DFT results

| Compound | Symmetry | System | Method | Remark | Result |
|---|---|---|---|---|---|
| Ca<sub>5</sub>Se<sub>4</sub>Te | Immm | - | evGW@r²SCAN | - | theoretical smallest direct gap 3.920 eV |
| lithium strontium lanthanum selenide LiSr<sub>2</sub>LaSe<sub>4</sub> | P2/m | - | HISS | - | theoretical smallest direct gap 2.549 eV; hole conductivity effective mass (directional harmonic mean) 0.688 mₑ; G<sub>Hill</sub> 27.32 GPa; Hill-averaged Young's modulus 68.33 GPa; ν<sub>H</sub> 0.251; aggregate compressional wave velocity V<sub>P</sub> 4.212 km s⁻¹ |
| NaSrZnBi | F-43m | - | rev-vdW-DF2 | - | theoretical smallest direct gap 0.285 eV |
| CsK2ScP2O8 | P-3m1 | - | LDA | - | theoretical smallest direct gap 4.327 eV |
| MgPb<sub>7</sub>SSe<sub>7</sub> | P3m1 | - | HSE06 | doubtful: the cells may differ in a second way, such as a distortion that only some of them made, so their differences needn't come from the stated change | theoretical smallest direct gap 1.767 eV |
| Sn<sub>2</sub>SiGe<sub>3</sub> | Cm | - | LDA | doubtful: the gap is so narrow that the bands may be crossed or inverted | theoretical smallest direct gap 0.085 eV |
| Cs2Al2As2S | C2/m | on the lattice of Cs2Al2P2S | PBEsol0 | - | theoretical smallest direct gap 3.128 eV |
| SrSbH | R3m | - | WC | - | theoretical smallest direct gap 1.376 eV |